H trapped at a vacancy in W [Pm-3n] (the lowest of the inequivalent W sites, H next to 4 W, including the vacancy's formation, H taken from H2 gas) was studied in r2SCAN (remark: not checked against measurements), where its solution energy E_sol excluding zero-point energy equals 3.39 eV and its dissolution energy including zero-point vibrational energy equals 3.41 eV.
an extra Au atom in amorphous Ni50Zr50 (relaxed from the largest voids, mean over sites) was studied in r2SCAN (remark: not checked against measurements; a learned potential made the glass), where its formation energy with μ_Au = E(bulk Au) equals -0.63 eV.
Within PBEsol on r2SCAN geometries, a tin dopant on a titanium site (Sn_Ti) in tetragonal NTi₂ [P4₂/mnm] (remark: not checked against measurements) is found to have a heat of solution of tin (references: bulk Sn and bulk Ti) of 3.92 eV.
Ru on B's site in ZrB2 [P6/mmm] (rich limits set by the pure elements or spontaneous vacancies, ignoring other compounds) was studied in optB86b-vdW on r2SCAN geometries (remark: not checked against measurements; may not be converged with the cell's size), where its Ru impurity formation energy in the Zr-rich limit, referenced to bulk Ru equals 4.18 eV and its Ru impurity formation energy in the B-rich limit, referenced to bulk Ru equals 5.76 eV.
Within r2SCAN, a copper interstitial (Cuᵢ) in trigonal CTa₂ [P3̄m1] (remark: not checked against measurements) is found to have a heat of solution of Cu from bulk copper of 4.30 eV.
One H2 molecule in bond-switch-generated a-SiO₂ of normal density (lowest-energy site in one cell, centered 2.81 Å from the nearest atom of the pristine glass, shortest contact H–O 2.57 Å) was studied in r2SCAN on r2SCAN+rVV10 geometries (remark: not checked against measurements; the glass is a bond-switching model), where its binding energy of the dissolved species in the host (free gas as zero, negative if bound) equals -0.02 eV.
Within r2SCAN, ruthenium interstitial in amorphous InGaZnO₄ (q = +4, midgap Fermi level, mean over the most stable site in each supercell) (remark: not checked against measurements; a learned potential made the glass) is found to have a formation energy with μ_Ru = E(bulk Ru) of -0.74 eV and a formation energy with μ_Ru set to the energy of an isolated Ru atom of -7.02 eV.
A ruthenium dopant on a silicon site (Ru_Si) in orthorhombic Si₂Ti [Fddd] was studied in PBEsol on r2SCAN geometries (remark: not checked against measurements), where its heat of solution of ruthenium (references: bulk Ru and bulk Si) equals 1.56 eV.
An argon interstitial (Arᵢ) in cubic Cu [Fm3̄m] (most stable site, Ar takes a site of Cu and pushes that atom out, Ar next to 13 Cu, host Cu displaced off the lattice sites, Ar taken from Ar gas) was studied in RPBE on rescaled r2SCAN geometries (remark: not checked against measurements; the small cell strains the interstitial, raising its energy), where its solution energy E_sol excluding zero-point energy equals 8.47 eV and its energy of dissolution (r2SCAN ZPVE included) equals 8.50 eV.
Within PBEsol on r2SCAN geometries, a single Mg impurity in phosphosilicate glass at 1 P : 8 Si (q = +1, midgap Fermi level, mean over the most stable site in each supercell) (remark: not checked against measurements; the glass is a bond-switching model; an electronic state is unsure) is found to have a formation energy with μ_Mg = E(bulk Mg) of -0.13 eV and a formation energy with μ_Mg set to the energy of an isolated Mg atom of -1.85 eV.
copper interstitial in amorphous HfAl₂O₅ (q = +1, midgap Fermi level, mean over the most stable site in each supercell) was studied in HSE06 on r2SCAN geometries (remark: not checked against measurements; a learned potential made the glass; the glass settled further in some cells), where its formation energy with μ_Cu set to the energy of an isolated Cu atom equals -2.54 eV.
A sodium dopant on a copper site (Na_Cu) in tetragonal Al₂Cu [I4/mcm] was studied in PBEsol on r2SCAN geometries (remark: not checked against measurements), where its heat of solution of sodium (references: bulk Na and bulk Cu) equals 3.03 eV.